First-principles data

MACE-MPA-0+D3(BJ) (machine-learned potential) run on monoclinic InScK2O4 (No. 10) finished: formation energy = -2.4 eV per atom